Calculated properties

Q: What does r²SCAN give for Al3Zr12Hf (space group #123)?
A: The unscreened plasma energy of free electrons is 2.79 eV, the least unscreened plasma energy over polarisations is 2.33 eV, the lowest plasmon is 16.26 eV, the plasmonic quality −ε1/ε2 at 633 nm is 0.14, the sunlight absorbed by an opaque piece is 37 % and the daylight through a 10 nm film is 20 %.